First-principles data

* bare TiSi₂(001) (C54 phase) vs OH-terminated amorphous HfO₂ (6.7 groups/nm²), initial uptake of tetrakis(dimethylamido)hafnium after the inhibitor butanal (100 Pa; a layer with a one-molecule gap in each cell wherever it stays), partial pressure of the precursor: 10 Pa: transition-state theory on r²SCAN+rVV10 (no better than guessing on published processes) (remark: this method missed its lab check on sticking probabilities; first steps on ideal surfaces, not a film's selectivity; one patch of a glass that a learned potential made; the limits are for a further step that takes 1 s or no time; the slab has a lower form; this approach missed its lab check on selectivity; uptake on HfO2 is rough; uptake on TiSi2(001) is rough) lower limit of log10 of the uptake rate on TiSi2(001) over that on HfO2 (150 °C) -14.8, lower limit of log10 of the uptake rate on TiSi2(001) over that on HfO2 (250 °C) -14.1, upper limit of log10 of the uptake rate on TiSi2(001) over that on HfO2 (150 °C) -12.7, upper limit of log10 of the uptake rate on TiSi2(001) over that on HfO2 (250 °C) -12.4